With PBEsol, we obtain for MgZnC in P4/mmm (2 + 2 superlattice) a transverse acoustic velocity vT in polycrystalline form of 4.168 km/s and a Debye characteristic temperature from elastic data of 597.2 K. With optB86b-vdW, we obtain for hexagonal SrLiP (strontium lithium phosphide) in P6̄m2 an atomic volume of 22.2 A^3/atom. Calculations on tetragonal Cr₄Ga intermetallic in I4/m with r2SCAN+rVV10 yield a density of states within about 0.4 eV of the Fermi energy of 0.631 states/eV per atom. Calculations on rhombohedral Sc₄CuAuZnAl in R3m ((1+1) SL) with r²SCAN yield an atomic volume of 18.6 A^3/atom.